compound & symmetry & functional & isotropic aggregate V$_{S}$ [km s⁻¹] & θ$_{D}$^el [K] \\
\hline
CaPbB4C4 & I422, No. 97 & PBE & 3.888 & 566.7 \\